With MGGAC, we obtain for Yb2NbAsO8 (I-4m2) a mean electron effective mass of 0.72 electron masses.